Calculated properties

DFT (r2SCAN) gives a neutral cobalt antisite on the hafnium site (Co_Hf) in HfMnIr2Co2Al2 (space group P-4m2) (calculated in a cell of 32 atoms) a DOS within ~0.4 eV of E_F of 0.262 states/eV per atom, a spin polarization around the Fermi energy of 40.57 %, a net μ_spin per cell of 25 μB and a highest spin magnetic moment among all atomic sites of 3.531 μB.
DFT (r2SCAN) predicts that the neutral carbon vacancy (V_C) in ScFeCo2C (space group P4/mmm) (calculated in a cell of 30 atoms) (remark: doubtful) has a DOS within ~0.4 eV of E_F of 0.565 states/eV per atom, a spin polarization around the Fermi energy of -20.78 %, a net μ_spin per cell of 17.33 μB and a highest spin magnetic moment among all atomic sites of 2.737 μB.
r2SCAN+SOC gives a neutral platinum antisite on the iridium site (Pt_Ir) in Ir2RhPt (space group P4/mmm) (calculated in a cell of 32 atoms) a DOS within ~0.4 eV of E_F of 1.223 states/eV per atom.
hybrid DFT (HSE06) predicts that SrCaNI (space group R-3m) has a calculated direct gap E_g,dir of 3.179 eV.
hybrid DFT (HSE06) predicts that Cl substituting for Te (site 2 of 4) in WSTe (space group Cm) (12.5% Cl) has a calculated highest occupied to lowest unoccupied eigenvalue gap of 0.000 eV.
hybrid DFT (HSE06) gives substitutional mercury on the indium site (Hg_In) (site 1 of 5) in In5AlP5As (space group Pm) (on 1 of 20 sublattice sites) a calculated largest E_g near the Fermi energy of 1.375 eV and a calculated highest occupied to lowest unoccupied eigenvalue gap of 0.000 eV.
DFT (r2SCAN) gives a neutral nickel antisite on the chromium site (Ni_Cr) in Cr4NiGaS8 (space group F-43m) (calculated in a cell of 28 atoms) (remark: doubtful) a DOS within ~0.4 eV of E_F of 0.182 states/eV per atom, a spin polarization around the Fermi energy of 11.83 %, a net μ_spin per cell of 22.07 μB and a highest spin magnetic moment among all atomic sites of 2.903 μB.
HISS+SOC gives LiScZrCoCu2Al3 (space group Pm) (remark: doubtful: the cell and its end members may not have kept one structure) a formation energy referenced to the Amm2 phases of Sc2ZrCoCu2Al3 and Li2ZrCoCu2Al3 of 44.07 meV atom⁻¹.
hybrid DFT (HSE06) predicts that Mg2Au9Zn (space group P4/mmm) (remark: doubtful) has a DOS within ~0.4 eV of E_F of 0.228 states/eV per atom.
DFT (r2SCAN) gives a neutral native nickel interstitial (Ni_i) in BaIrNiAs2 (space group I-4m2) (calculated in a cell of 25 atoms) a largest atomic shift in the host crystal of 1.245 angstrom.
DFT (PBEsol) gives the (11-20) surface of V3AgS6 (space group R-3) (10.9 Å film) (remark: doubtful: the reference from which the result counts may be unsound) a surface energy σ of 0.30 J/m².
LAK gives LaY3Hf2Zr2O14 (space group C2/m) (remark: doubtful: it includes the strain energy of another functional's geometry) a formation energy referenced to the R-3m phases of LaY3Hf4O14 and LaY3Zr4O14 of -0.081 meV atom⁻¹.
vdW-DF3-opt2 gives BaCaGa(101) (space group P4/nmm) (4.3 Å slab) a DOS within ~0.2 eV of E_F of 1.558 states/eV per atom.
hybrid DFT (HSE06) predicts that PbSe (space group P6_3/mmc) has a calculated direct gap E_g,dir of 0.147 eV. Experimentally, PbSe (rocksalt, Fm-3m) has a smallest direct gap of 0.29 eV (300 K).
DFT (LDA) gives substitutional copper on the rhodium site (Cu_Rh) in RhSn (space group P-3m1) (on 1 of 18 sublattice sites) (remark: doubtful: it includes the strain energy of another functional's geometry) a ΔE_sub of 0.73 eV.
hybrid DFT (HSE06) predicts that substitutional nickel on the tin site (Ni_Sn) in berndtite (SnS2) (space group P-3m1) (on 1 of 9 sublattice sites) has a calculated largest E_g near the Fermi energy of 1.660 eV and a calculated highest occupied to lowest unoccupied eigenvalue gap of 1.660 eV. When undoped SnS2 (hexagonal, P-3m1) is measured, the band gap is 2.3 eV.